Calculated properties

rhombohedral K₇CaY₂B₁₅O₃₀ in R32 by DFT-r2SCAN → average electron effective mass 0.65 m₀
double perovskite La₂NiRuO₆ by r2SCAN+U → average electron effective mass 2.20 m₀
hexagonal Rb₃V₂Br₉ in P6₃/mmc by r2SCAN+U+rVV10 → average electron effective mass 1.70 m₀
FrPN2 in C2/c by DFT-r2SCAN → average electron effective mass 0.37 m₀
triclinic C₂₀H₁₄F₄O₄ in P1̄ by r2SCAN+rVV10 → average electron effective mass 9.00 m₀
Na(O2)F2 in P-1 by r2SCAN+rVV10 → average electron effective mass 2.80 m₀
monoclinic RbHgF₂ in Pm by DFT-r2SCAN → average electron effective mass 0.90 m₀
monoclinic La₃Ti₃O₈Se₂ in P2₁/m by r2SCAN+U → average electron effective mass 3.00 m₀
cubic Ba₂LaAuO₆ in Fm3̄m by DFT-r2SCAN → average electron effective mass 0.46 m₀
triclinic K₂NaIBr₆ in P1̄ by r2SCAN+rVV10 → average electron effective mass 2.20 m₀
CoC34O4 in R-3m by r2SCAN+rVV10 → average electron effective mass 3.40 m₀
Ac2BiH3 in C2/m by DFT-r2SCAN → average electron effective mass 0.48 m₀
trigonal Mn₂TiO₆ in P3̄1m by r2SCAN+U → average electron effective mass 1.60 m₀
monoclinic SbNSe in P2₁/c by r2SCAN+rVV10 → average electron effective mass 0.75 m₀
monoclinic Li₂SrPuCl₈ in P2/m by r2SCAN+rVV10 → average electron effective mass 8.90 m₀
rhombohedral Li₃SrOsN₃ in R3̄ by DFT-r2SCAN → average electron effective mass 2.00 m₀
tetragonal Rb₂EuP₄O₁₂ in I4̄ by DFT-r2SCAN → average electron effective mass 0.52 m₀
monoclinic Rb₂SnH₄ in P2₁/m by DFT-r2SCAN → average electron effective mass 0.99 m₀
TlBiBr4 in C2/c by r2SCAN+rVV10 → average electron effective mass 0.59 m₀
Ca2AgNpO6 in C2/m by DFT-r2SCAN → average electron effective mass 3.60 m₀
rhombohedral Cs₂PbNp₃S₈ in R3m by r2SCAN+rVV10 → average electron effective mass 18.00 m₀
monoclinic KCu₄AsS₄ in P2₁ by DFT-r2SCAN → average electron effective mass 1.20 m₀
orthorhombic Mg₄(CN₂)N₂ in Pnma by DFT-r2SCAN → average electron effective mass 0.45 m₀
triclinic C₁₂H₁₇NO₄ in P1̄ by r2SCAN+rVV10 → average electron effective mass 8.90 m₀